DFT-r2SCAN run on monoclinic Au2HgSnS3Te [Cm, #8] finished: atomic volume = 27.1 Å3/atom
PET-OMAD-S (machine-learned potential) run on hexagonal Nb5Zn [P-62m, #189] finished: atomic volume = 17.3 Å3/atom
DFT-PBEsol run on orthorhombic Cs2GeP2 [Ibam, #72], (100) biaxial strain, ε = -2.4% finished: atomic volume = 32.2 Å3/atom
MACE-MPA-0 (machine-learned potential) run on Sc4As3S [Cmmm] finished: atomic volume = 20.0 Å3/atom